First-principles data

the Pd-Ga compound Pd₇Ga [Fm3̄m, No. 225] was studied in MACE-MPA-0 (machine-learned potential), where its volume per atom equals 15 Å3/atom. Within PET-MAD-S 1.6 (machine-learned potential), the Cu-Al-Ga compound Cu₆AlGa [P6̄m2, No. 187] is found to have an elastic constant C44 of 63.23 GPa, a Poisson's ratio (Hill) of 0.284, a polycrystalline longitudinal sound velocity of 5.151 km s⁻¹, a transverse elastic wave velocity in the polycrystal of 2.829 km s⁻¹ and a Debye temperature ΘD from the average sound velocity of 409.1 K. Ca2PtB [R3m] was studied in hybrid DFT (HSE06) (remark: doubtful), where its average vF equals 4.461 10⁵ m/s. TeI3 [Cm] (on the lattice of TeBr3) was studied in HISS+SOC, where its theoretical band gap equals 1.4 eV. Within DFT (r2SCAN), PbGe₂Si₅ [P3m1, No. 156] is found to have a volume per atom of 23 Å3/atom. the strontium copper magnesium phosphide Sr₃Cu₂Mg₂P₄ [P3̄m1, No. 164] was studied in PET-OMAD-S (machine-learned potential) (remark: without LO-TO splitting), where its highest phonon wavenumber at q = 0 (without LO–TO splitting) equals 340 cm⁻¹. Within DFT (r2SCAN), Ta4Nb3V [P4/mmm] is found to have a theoretical band gap of 0.0 eV. FrLiCdTeSe [C2221] was studied in DFT (PBEsol), where its formation enthalpy equals -0.9 eV/atom. Within PET-OMat-S (machine-learned potential), Mg₂Zn₃CdSe₂Te₄ [C2, No. 5] is found to have a formation enthalpy of -0.7 eV/atom. Within MACE-MPA-0 (machine-learned potential), the titanium niobium carbide Ti₂NbC [C2/m, No. 12] is found to have an arithmetic mean of the Voigt and Reuss shear moduli of 69.13 GPa, an E_VRH of 181.6 GPa, a Poisson's ratio (Hill) of 0.313, a polycrystalline longitudinal sound velocity of 6.615 km s⁻¹, a transverse elastic wave velocity in the polycrystal of 3.449 km s⁻¹ and a Debye temperature ΘD from the average sound velocity of 473.0 K. Within DSH, Li4CuNBrCl [Imm2] (-1% biaxial strain in the (010) plane) is found to have a theoretical band gap of 3.8 eV. LaBiO₂I₂ [P4mm, No. 99] was studied in DD-r2SCANH, where its theoretical direct band gap equals 3.175 eV.